When Mo8C3P in P422 is calculated with r2SCAN+rVV10 (remark: doubtful: the cell and its end members may not have kept one structure), the formation energy referenced to the I4/mcm phases of Mo2P and Mo2C is 53.17 meV atom⁻¹.